DFT results

Compound & Case & Theory & Remark & Result \\
\hline
Hf(CH3)2Cp2 adsorbed on Si-terminated HfSi(210) (axes b < c < a) & - & r2SCAN+rVV10//rev-vdW-DF2 & the same calculation in rev-vdW-DF2 missed its lab check & adsorption energy (negative if bound) -1.40 eV; formation energy (against Hf(s), CH4(g) and H2(g)) 10.80 eV \\
adsorbed Si$_2$H$_6$ on Ir(111) bearing 1.9 preadsorbed 1,1,1,5,5,5-hexafluoroacetylacetonate (hfac) groups per nm² & 1.61 nm² cell, hfac: hexafluoroacetylacetonate & RPBE//rev-vdW-DF2 & the same calculation in rev-vdW-DF2 missed its lab check on clean surfaces; an adsorbed state may be short-lived; only a state on top of the layer, and a chemisorbed one may have been missed; it may split as it lands & adsorption energy (negative if bound) 0.25 eV \\
RuO$_4$-adsorbed hydroxylated bixbyite In$_2$O$_3$ (111) surface, 3.4 bridging OH groups/nm² & coverage 0.56 per nm², intact & r2SCAN+rVV10 & not checked against measurements & adsorption energy (negative if bound) -1.10 eV \\
InMe3 adsorbed on GaN(10-10), with one NH2 on each top Ga and one H on each top N & coverage 1.01 per nm², intact & HSE06-D3//r2SCAN+rVV10 & not checked against measurements & adsorption energy (negative if bound) -1.19 eV \\
atomic N adsorbed on bare Si(111), with adatoms and rest atoms (2×2) & coverage 0.65 per nm² & r2SCAN+rVV10 in VASP & this method missed its lab check & adsorption energy (negative if bound) -5.17 eV; adsorption energy (against half a free N2 molecule) -0.39 eV \\
SiCl$_4$ adsorbed on a silicon-terminated NiSi$_2$(111) slab precovered with 8.7 chlorine atoms per nm² & 1.15 nm² cell & rev-vdW-DF2 & this method missed its lab check on clean surfaces; the surface itself rearranges & adsorption energy (negative if bound) -0.34 eV; change in adsorption energy from the clean surface (positive if weaker) 0.07 eV \\
adsorbed SiH$_2$Cl$_2$ on clean IrO$_2$(110) & coverage 0.83 per nm², intact & vdW-DF2 & the same calculation in r2SCAN+rVV10 missed its lab check; the thin slab distorts; at best metastable, as a reacted form is lower in r2SCAN+rVV10 & adsorption energy (negative if bound) -1.34 eV \\
RuO$_4$ on F-functionalized α-cristobalite SiO$_2$(101) (4.9 F per nm²) & coverage 0.61 per nm², intact & HSE06-D3//r2SCAN+rVV10 & not checked against measurements & adsorption energy (negative if bound) -0.39 eV \\